single Ir adatom on a free-standing pristine 1T-TiS2 monolayer
functional: rev-vdW-DF2 on r²SCAN+rVV10 geometries
remark: not checked against measurements
cross-layer diffusion barrier starting at the landing site: 1.30 eV
ΔE‡ for passage through the sheet from the most stable site: 1.37 eV

one Ti atom on free-standing monolayer h-BN with a single B vacancy, at 4% biaxial tension
functional: HSE06+rVV10 on r²SCAN+rVV10 geometries
remark: not checked against measurements; leaving the opening costs more
cross-layer diffusion barrier starting at the landing site: 0.49 eV